Computed values

[r2SCAN] an N vacancy with added F near the interface of SiO2 on GaN(1-100), 0.5 Å into the GaN from interface 1 (remark: one site in one model; shallow levels aren't counted): preferred charge state in the p-type limit (Fermi level at the GaN VBM) = 2 e, most stable defect charge when the Fermi energy is at the bottom of the GaN conduction band = 0.00 e